formula  space group  system  functional  remark  result
bare bixbyite In2O3(111)  -  C atom (bonded to H and 2 C; one of 3 alike) of intact adsorbed pyridine, coverage 0.56 per nm²  HSE06 ΔSCF on r2SCAN+rVV10 geometries  -  EB(C 1s) (adsorbate-free surface E_vac = 0, calibrated to one experimental line) 290.93 eV
reaction Ti(N(CH3)2)4* → Ti(CH3NCH2)(N(CH3)2)3* + H* on Si-terminated C54-TiSi2(111) precovered with 13.2 H per nm²  -  1.82 nm² cell  harmonic transition-state theory on rev-vdW-DF2  this method missed its lab check on clean surfaces' barriers; the layer has a lower arrangement that the search missed; the surface itself rearranges; counts from the reactant's rearranged layer; the search may have missed a lower arrangement of the layer; may include a further rebuilding of the surface; any barrier to entering the layer is left out; may be too fast, as any rise to the separated fragments isn't counted  log10 of the reactive uptake coefficient at 300 °C, excluding site blocking by the layer -6.7
formation of MoH2I4 from MoI4 and H2 by gas-phase oxidative addition  -  -  r2SCAN-D4//ωB97X-D3(BJ)  the same calculation in ωB97M-V missed its lab check on activation energies; the saddle lies below the product  enthalpy of the singlet transition state relative to the separated reactants at 298 K 99.0 kJ/mol
AlMo3  Pm-3n  Os substitutional on Mo (Os_Mo)  r²SCAN  -  q_Bader(Os) -1.99 e; Os site moment, m(Os) 0 Bohr magnetons; trace of the relaxation volume tensor -1.6 Å^3; minimum Os-Mo distance 2.50 Å; minimum Os-Al distance 2.75 Å
clean GaN(10-10)  -  ordered monolayer of the carboxylic acid C13H23F3O2 (R-COOH → RCOO* + H*, R = 12,12,12-trifluorododecyl, H* on a surface anion), 2.43 molecules per nm², 2 per cell  optB88-vdW on rev-vdW-DF2 geometries  this kind of calculation missed its lab check; such changes were mostly too negative  work function shift ΔΦ on coating (vacuum-level step, excluding band bending) -0.54 eV
a single Al adatom on graphene under 1.5% of biaxial tension  -  -  r2SCAN+rVV10  this method missed its lab check on metal adatoms  adatom adsorption energy, E_ads = E(slab+atom) − E(slab) − E(atom) -1.139 eV
α-quartz silicon(IV) oxide  P3_221  vacancy–Mg complex (V_O–Mg_Si), net spin 0 μB at charge +2 and 1 μB at charge +1, in a metastable form at charge +1  r²SCAN  it has rearranged away from the named sites; an unsure charge correction; such values missed their lab check  structural relaxation energy of the q = +1 state from the atomic positions of the q = +2 state 4.38 eV
amorphous In-Ga-Zn oxide (In:Ga:Zn = 2:3:1)  -  O atom (bonded to 1 In and 2 Ga; 3.79 Å from the defect) at interstitial H (charge -1; as a hydroxyl; nearest metals Ga at 2.5 Å, In at 2.7 Å, In at 2.8 Å, In at 3.0 Å and Ga at 3.0 Å)  r²SCAN  such values missed their lab check; a learned potential made the glass; it may ionize in a larger cell; metals trap two of the electrons, and in HSE06 such forms are almost never as stable as charge +1  oxygen-17 quadrupolar coupling C_Q 3.68 MHz; EFG asymmetry parameter η 0.61
third intermediate in the aqueous cleavage of the Si-O bond of SiF3-OAl(OH)2(H2O) (a cluster model of a silicate of Al) by HF  -  3 further explicit waters, etchant at 1 mol/L, associative path; at this point: adduct  B3LYP-D4/C-PCM  -  length of the Si–O bond to the leaving group 1.801 Å
the aqueous cleavage of the Sn-O bond of Sn(OH)-OSnOH (a cluster model of SnO) by HF with H3O⁺  -  3 further explicit waters, etchant at 1 mol/L, its parts already together, a path on which the metal first binds the new group  ωB97M-V/C-PCM//B3LYP-D4  this method missed its lab check; rough, as its top isn't a saddle; the metal has fewer neighbors than in many solids, so may react far more easily than its film; the metal may hold too few waters; ωB97M-V's barriers on metals are below measured ones; forms with a further bridge, which can be much lower, were left out  Gibbs energy of activation at 25 °C taken as the largest increase from the reactants or any preceding minimum 39.1 kJ/mol; log10 of the Eyring rate constant per bond (s⁻¹) at 25 °C and 1 M preassociated etchant 5.9
fluorinated monoclinic HfO2(-111), with 18.3 F per nm²  -  ligand transfer F* + SiBr4 → Br* + SiFBr3, which hands Br to a top Hf atom (originally bonded to 5 F and 3 O), 1.31 nm² cell  ωB97M-V//r2SCAN+rVV10  not checked against measurements; the starting site has a lower form; the surface is metastable, as it has a lower form  adsorption energy before reaction (negative if bound) -0.56 eV; reaction energy before product desorption, relative to the separated reactants -0.01 eV; energy of reaction from isolated reactants to desorbed products, with the surface in its most stable structure found -0.12 eV
clean (001) surface of germanium with 2×1 periodicity  -  reaction SiH2Br2(g) → SiH2Br* + Br* (dissociative adsorption; the two halves go to facing atoms of two dimer rows) at whichever two nearby dimer atoms give the lowest path (bare Ge and bare Ge), 2.56 nm² cell  r2SCAN+rVV10  not checked against measurements  adsorption energy before reaction (negative if bound) -0.55 eV; reaction energy ΔE, separated reactants → product -1.54 eV; reaction energy relative to the separated reactants, product at the best site found -1.65 eV
unmodified niobium (110)  -  ordered monolayer of the phosphonic acid C4H11O3P (R-PO(OH)2 → RPO3H* + ½ H2, R = butyl), 3.72 molecules per nm², 2 per cell  optB88-vdW on rev-vdW-DF2 geometries  this kind of calculation missed its lab check; such changes were mostly too negative; noisy by about 0.05 eV  Φ_coated − Φ_uncoated -2.04 eV
Ir(111) (clean)  -  band of the C-C stretch of CH bonded to two C and Ir (mixed with the C-C stretch of C bonded to three C; one mode per cell) at the reacting site after the step Pt(MeCp)Me3 → Pt(MeCp)Me2* + Me*, 1.0 nm² cell  rev-vdW-DF2  not checked against measurements; other bonds also changed, which the equation doesn't show; the product may have lower forms  infrared intensity per cell for polarization perpendicular to the surface 0.0 km/mol
H interstitial near the interface of SiO2 on the (0001) and (000-1) faces of 4H-SiC, model 3  -  3.1 Å into the amorphous SiO2 from interface 1, the Si face, (0001), of 4H-SiC against SiO2, bonded to 1 O at charge +1, bonded to 1 Si at charge -1  HSE06  one site in one model; its depth differs with its charge; this method missed its lab check  defect level (+1/-1) above EV of 4H-SiC 2.02 eV; E_CBM − ε(+1/-1) in 4H-SiC 1.12 eV; +1/-1 CTL referenced to the VBM of amorphous SiO2 4.63 eV; E_CBM(a-SiO2) − ε(+1/-1) 2.84 eV
reaction AlH2(Cp)* → AlH2* + (Cp)* on Al-terminated D023-ZrAl3(110)  -  -  rev-vdW-DF2  -  breaking Al-C bond distance at the TS 2.37 Å; ν‡ (magnitude of the imaginary frequency, fixed slab) 38 1/cm; net atomic Bader charges summed over the adsorbate in the transition state -1.17 e; change in forward activation energy on including zero-point energy -0.05 eV